Calculated properties

Σ15 (5-12)[11-2] symmetric tilt grain boundary in diamond-cubic Si / r2SCAN (remark: not checked against measurements; may depend on the cell's size) / work of separation from the relaxed surface energies of the pristine crystal: 2.39 J/m^2
Σ13 (320) twin boundary in B20 CoSi / r2SCAN (remark: not checked against measurements; r2SCAN probably overstates its magnetism) / work of separation from the relaxed surface energies of the pristine crystal: 2.75 J/m^2
the Σ13 (431)[-111] symmetric tilt grain boundary in bcc Nb / r2SCAN (remark: not checked against measurements; may depend on the cell's size) / work of separation from the relaxed surface energies of the pristine crystal: 3.74 J/m^2
the Σ35 (513)[11-2] symmetric tilt grain boundary in rock-salt MgO / r2SCAN (remark: not checked against measurements) / work of separation from the relaxed surface energies of the pristine crystal: 3.40 J/m^2 / bulk W$_{sep}$ on the GB planes: 5.86 J/m^2
the Σ11 (7 7 10)/(1 1 14)[1-10] asymmetric tilt grain boundary in bcc Ta / r2SCAN (remark: not checked against measurements; a lower structure may exist; may depend on the cell's size) / work of separation from the relaxed surface energies of the pristine crystal: 4.38 J/m^2
Σ3 (33$\bar{2}$)/($\bar{1}$ $\bar{1}$ 14) [1$\bar{1}$0] asymmetric tilt GB in bcc W / r2SCAN (remark: not checked against measurements) / work of separation from the relaxed surface energies of the pristine crystal: 6.49 J/m^2 / bulk W$_{sep}$ on the GB planes: 8.17 J/m^2
Σ3 (110)/(114)[1$\bar{1}$0] asymmetric tilt grain boundary in fcc Ag / r2SCAN (remark: not checked against measurements) / work of separation from the relaxed surface energies of the pristine crystal: 1.88 J/m^2 / bulk W$_{sep}$ on the GB planes: 2.16 J/m^2
(221) twin boundary in MnP-type NiSi / r2SCAN (remark: not checked against measurements; a lower structure may exist) / work of separation from the relaxed surface energies of the pristine crystal: 2.74 J/m^2